Calculations on Pd$_2$Al$_5$ intermetallic (space group C2/c) with r2SCAN yield an interband part of Im ε(ω) at a photon energy of 3 eV of 20 and an interband part of Im ε(ω) at a photon energy of 5 eV of 6.1.
With r2SCAN, we obtain for barium indium fluoride (BaIn$_4$F$_{12}$) (space group Im$\bar{3}$m) an interband part of Im ε(ω) at a photon energy of 3 eV of 0.01 and an interband part of Im ε(ω) at a photon energy of 5 eV of 0.17.
Calculations on AuCu3-type PuPd$_3$ with r2SCAN yield an interband part of Im ε(ω) at a photon energy of 3 eV of 25 and an interband part of Im ε(ω) at a photon energy of 5 eV of 13.
Calculations on barium platinum tin boride (Ba$_2$Pt$_6$SnB) (space group R$\bar{3}$m) with r2SCAN yield an interband part of Im ε(ω) at a photon energy of 0.5 eV of 51, an interband part of Im ε(ω) at a photon energy of 0.75 eV of 36, an interband part of Im ε(ω) at a photon energy of 1 eV of 34, an interband part of Im ε(ω) at a photon energy of 1.25 eV of 35, an interband part of Im ε(ω) at a photon energy of 1.5 eV of 28 and an interband part of Im ε(ω) at a photon energy of 2 eV of 18.
With r2SCAN, we obtain for Ba2AgSn6 (space group P-3m1) an interband part of Im ε(ω) at a photon energy of 3 eV of 14 and an interband part of Im ε(ω) at a photon energy of 5 eV of 5.2.
With r2SCAN, we obtain for FeRh2Pt (space group I-4m2) an interband part of Im ε(ω) at a photon energy of 0.5 eV of 96, an interband part of Im ε(ω) at a photon energy of 0.75 eV of 83, an interband part of Im ε(ω) at a photon energy of 1 eV of 64, an interband part of Im ε(ω) at a photon energy of 1.25 eV of 51, an interband part of Im ε(ω) at a photon energy of 1.5 eV of 55 and an interband part of Im ε(ω) at a photon energy of 2 eV of 43.
Calculations on strontium calcium copper antimonide (SrCaCu$_2$Sb$_2$) (space group P$\bar{3}$m1) with r2SCAN yield an interband part of Im ε(ω) at a photon energy of 0.5 eV of 0.00, an interband part of Im ε(ω) at a photon energy of 0.75 eV of 0.00, an interband part of Im ε(ω) at a photon energy of 1 eV of 0.03, an interband part of Im ε(ω) at a photon energy of 1.25 eV of 0.25, an interband part of Im ε(ω) at a photon energy of 1.5 eV of 1.7 and an interband part of Im ε(ω) at a photon energy of 2 eV of 19.
With r2SCAN, we obtain for Sc$_4$Ru$_2$Zn intermetallic (space group R$\bar{3}$m) an interband part of Im ε(ω) at a photon energy of 0.5 eV of 41, an interband part of Im ε(ω) at a photon energy of 0.75 eV of 24, an interband part of Im ε(ω) at a photon energy of 1 eV of 30, an interband part of Im ε(ω) at a photon energy of 1.25 eV of 32, an interband part of Im ε(ω) at a photon energy of 1.5 eV of 27 and an interband part of Im ε(ω) at a photon energy of 2 eV of 22.
Calculations on SrNi10P6 (space group Pnma) with r2SCAN yield an interband part of Im ε(ω) at a photon energy of 3 eV of 9.5 and an interband part of Im ε(ω) at a photon energy of 5 eV of 6.8.
Calculations on HfIr$_4$Zn$_2$Sn intermetallic (space group P4/mmm) with r2SCAN yield an interband part of Im ε(ω) at a photon energy of 3 eV of 17 and an interband part of Im ε(ω) at a photon energy of 5 eV of 10.
Calculations on Pt$_7$Ag$_4$ intermetallic (space group C2/m) with r2SCAN yield an interband part of Im ε(ω) at a photon energy of 0.5 eV of 170, an interband part of Im ε(ω) at a photon energy of 0.75 eV of 86, an interband part of Im ε(ω) at a photon energy of 1 eV of 58, an interband part of Im ε(ω) at a photon energy of 1.25 eV of 40, an interband part of Im ε(ω) at a photon energy of 1.5 eV of 30 and an interband part of Im ε(ω) at a photon energy of 2 eV of 18.
With r2SCAN, we obtain for YPd6In5 (space group Cmmm) an interband part of Im ε(ω) at a photon energy of 3 eV of 9.1 and an interband part of Im ε(ω) at a photon energy of 5 eV of 7.6.
Calculations on iridium palladium boride (IrPd$_3$B$_2$) (space group Pm) with r2SCAN yield an interband part of Im ε(ω) at a photon energy of 0.5 eV of 55, an interband part of Im ε(ω) at a photon energy of 0.75 eV of 29, an interband part of Im ε(ω) at a photon energy of 1 eV of 17, an interband part of Im ε(ω) at a photon energy of 1.25 eV of 17, an interband part of Im ε(ω) at a photon energy of 1.5 eV of 18 and an interband part of Im ε(ω) at a photon energy of 2 eV of 17.
Calculations on Ca3GaSn12 (space group P4/mmm) with r2SCAN yield an interband part of Im ε(ω) at a photon energy of 3 eV of 8.5 and an interband part of Im ε(ω) at a photon energy of 5 eV of 3.9.
Calculations on antiperovskite Nd$_3$InC with r2SCAN yield an interband part of Im ε(ω) at a photon energy of 3 eV of 12 and an interband part of Im ε(ω) at a photon energy of 5 eV of 5.4.
With r2SCAN, we obtain for TaVMoRu intermetallic (space group P4mm) an interband part of Im ε(ω) at a photon energy of 3 eV of 23 and an interband part of Im ε(ω) at a photon energy of 5 eV of 14.
Calculations on Mg$_{14}$InBi intermetallic (space group P$\bar{6}$m2) with r2SCAN yield an interband part of Im ε(ω) at a photon energy of 0.5 eV of 168, an interband part of Im ε(ω) at a photon energy of 0.75 eV of 109, an interband part of Im ε(ω) at a photon energy of 1 eV of 70, an interband part of Im ε(ω) at a photon energy of 1.25 eV of 52, an interband part of Im ε(ω) at a photon energy of 1.5 eV of 39 and an interband part of Im ε(ω) at a photon energy of 2 eV of 16.
With r2SCAN+rVV10, we obtain for potassium neptunium sulfide (KNpS$_3$) (space group Pm$\bar{3}$m) an interband part of Im ε(ω) at a photon energy of 0.5 eV of 10, an interband part of Im ε(ω) at a photon energy of 0.75 eV of 9.7, an interband part of Im ε(ω) at a photon energy of 1 eV of 4.8, an interband part of Im ε(ω) at a photon energy of 1.25 eV of 3.8, an interband part of Im ε(ω) at a photon energy of 1.5 eV of 4.6 and an interband part of Im ε(ω) at a photon energy of 2 eV of 5.1.
With r2SCAN, we obtain for Pd2GeSi (space group Pmn21) an interband part of Im ε(ω) at a photon energy of 0.5 eV of 51, an interband part of Im ε(ω) at a photon energy of 0.75 eV of 29, an interband part of Im ε(ω) at a photon energy of 1 eV of 23, an interband part of Im ε(ω) at a photon energy of 1.25 eV of 18, an interband part of Im ε(ω) at a photon energy of 1.5 eV of 18 and an interband part of Im ε(ω) at a photon energy of 2 eV of 20.
With r2SCAN, we obtain for CoPd6Zn (space group P4/mmm) an interband part of Im ε(ω) at a photon energy of 0.5 eV of 59, an interband part of Im ε(ω) at a photon energy of 0.75 eV of 47, an interband part of Im ε(ω) at a photon energy of 1 eV of 43, an interband part of Im ε(ω) at a photon energy of 1.25 eV of 37, an interband part of Im ε(ω) at a photon energy of 1.5 eV of 34 and an interband part of Im ε(ω) at a photon energy of 2 eV of 20.
Calculations on yttrium nickel gold arsenide (Y$_2$Ni$_4$AuAs$_3$) (space group P$\bar{4}$m2) with r2SCAN yield an interband part of Im ε(ω) at a photon energy of 3 eV of 11 and an interband part of Im ε(ω) at a photon energy of 5 eV of 8.2.
With r2SCAN, we obtain for hafnium gallium silicide (Hf$_2$GaSi) (space group P2$_1$/m) an interband part of Im ε(ω) at a photon energy of 0.5 eV of 24, an interband part of Im ε(ω) at a photon energy of 0.75 eV of 21, an interband part of Im ε(ω) at a photon energy of 1 eV of 21, an interband part of Im ε(ω) at a photon energy of 1.25 eV of 20, an interband part of Im ε(ω) at a photon energy of 1.5 eV of 18 and an interband part of Im ε(ω) at a photon energy of 2 eV of 18.
With r2SCAN, we obtain for Ba2Ru2Ga5 (space group P4/mmm) an interband part of Im ε(ω) at a photon energy of 0.5 eV of 5.1, an interband part of Im ε(ω) at a photon energy of 0.75 eV of 5.3, an interband part of Im ε(ω) at a photon energy of 1 eV of 3.3, an interband part of Im ε(ω) at a photon energy of 1.25 eV of 2.8, an interband part of Im ε(ω) at a photon energy of 1.5 eV of 5.9 and an interband part of Im ε(ω) at a photon energy of 2 eV of 8.5.
With r2SCAN, we obtain for nickel ruthenium selenide (Ni$_2$RuSe$_4$) (space group P$\bar{1}$) an interband part of Im ε(ω) at a photon energy of 0.5 eV of 45, an interband part of Im ε(ω) at a photon energy of 0.75 eV of 35, an interband part of Im ε(ω) at a photon energy of 1 eV of 30, an interband part of Im ε(ω) at a photon energy of 1.25 eV of 27, an interband part of Im ε(ω) at a photon energy of 1.5 eV of 23 and an interband part of Im ε(ω) at a photon energy of 2 eV of 19.